Computed values

Crystal	Symmetry	System	Method	Remark	Result
WSeS	Cm	+2% biaxial strain in the (001) plane	PET-OMAD-S+D3(BJ) (machine-learned potential)	-	V/N 18.2 A^3/atom
KLaZr₂O₆	Amm2	-	SevenNet-0 (machine-learned potential)	-	heat of formation -3.17 eV per atom
Ta₂NbVGe₂	P3m1	-	DFT-PBE	-	mass density 10.29 g/cm^3; nearest-neighbor distance averaged over all atoms 2.635 Å; lattice constant a 3.251 Å; c lattice constant 22.96 Å; average distance from the Ge site to its 6 nearest neighbors 2.652 Å
Cu₂AgF₃	P3̄m1	-	DFT-r2SCAN	doubtful	N(E) within ~0.2 eV of EF 0.573 states/eV per atom; degree of spin polarisation around EF -83.30 %